With PBE0-D3(BJ), we obtain for gaseous BiMe2(nPr) a dipole moment of 0.19 D, a HOMO energy of -6.45 eV, a theoretical HOMO-LUMO gap of 6.25 eV, a zero-point energy of 432.6 kJ/mol, a standard entropy at 298 K of 439 J/(mol K) and a harmonic wavenumber of the strongest infrared band of 3116 cm-1. Calculations on gaseous NbH3 (name: niobium trihydride) with ωB97M-V without VV10//ωB97X-D3(BJ) (remark: a structure keeps a stray imaginary mode) yield a dipole moment of 0.12 D. With ωB97M-V without VV10//ωB97X-D3(BJ), we obtain for gaseous PMe2(OtBu) (name: (tert-butoxy)dimethylphosphine) a dipole moment of 0.33 D. With scalar-relativistic r²SCAN, we obtain for the isolated neutral Ni–Sn diatomic system (lowest electronic state located, positive if the negative end points away from Sn) a dipole moment (0.3 Å apart) of 1.64 D, a dipole moment (0.35 Å apart) of 0.89 D, a dipole moment (0.4 Å apart) of 1.81 D, a dipole moment (0.45 Å apart) of 0.68 D, a dipole moment (0.5 Å apart) of -0.77 D and a dipole moment (0.6 Å apart) of -1.01 D. Calculations on gaseous [VF4]2 with PBE0-D3(BJ) (remark: a ground state's spin is unsure) yield a dipole moment of 0.03 D, a HOMO energy of -9.18 eV, a theoretical HOMO-LUMO gap of 4.25 eV, a zero-point energy of 54.4 kJ/mol, a standard entropy at 298 K of 472 J/(mol K) and a harmonic wavenumber of the strongest infrared band of 825 cm-1. Calculations on the isolated neutral Rb–Ba diatomic system (lowest electronic state located, positive if the negative end points away from Ba) with scalar-relativistic r²SCAN yield a dipole moment (0.35 Å apart) of -3.42 D, a dipole moment (0.4 Å apart) of -1.47 D, a dipole moment (0.45 Å apart) of -0.70 D, a dipole moment (0.5 Å apart) of -1.13 D, a dipole moment (0.6 Å apart) of -1.19 D and a dipole moment (0.7 Å apart) of 0.47 D. Calculations on gaseous LiF with PBE0-D3(BJ) yield a dipole moment of 6.25 D, a HOMO energy of -7.91 eV, a theoretical HOMO-LUMO gap of 6.85 eV, a zero-point energy of 5.4 kJ/mol, a standard entropy at 298 K of 200 J/(mol K) and a harmonic wavenumber of the strongest infrared band of 907 cm-1. With PBE0-D3(BJ), we obtain for gaseous Cd(NMe2)2 a dipole moment of 0.48 D, a HOMO energy of -5.56 eV, a theoretical HOMO-LUMO gap of 4.83 eV, a zero-point energy of 424.5 kJ/mol, a standard entropy at 298 K of 431 J/(mol K) and a harmonic wavenumber of the strongest infrared band of 2934 cm-1. With scalar-relativistic r²SCAN, we obtain for the isolated neutral Mo–Xe diatomic system (lowest electronic state located, positive if the negative end points away from Xe) a dipole moment (0.8 Å apart) of 2.77 D, a dipole moment (0.9 Å apart) of 3.12 D, a dipole moment (1 Å apart) of 2.99 D, a dipole moment (1.1 Å apart) of 2.42 D, a dipole moment (1.2 Å apart) of 1.55 D and a dipole moment (1.3 Å apart) of 0.73 D. Calculations on gaseous VF3 with PBE0-D3(BJ) yield a dipole moment of 0.73 D, a HOMO energy of -8.04 eV, a theoretical HOMO-LUMO gap of 4.59 eV, a zero-point energy of 15.5 kJ/mol, a standard entropy at 298 K of 311 J/(mol K) and a harmonic wavenumber of the strongest infrared band of 677 cm-1. With ωB97M-V without VV10//ωB97X-D3(BJ), we obtain for gaseous Htriaz (name: 1,3-diisopropyltriazene) a dipole moment of 1.30 D and a mean static electronic polarizability of 15.9 Å³. With ωB97M-V without VV10//ωB97X-D3(BJ), we obtain for gaseous TaCl4(NHtBu) (name: (tert-butylamido)tetrachlorotantalum) a dipole moment of 4.45 D.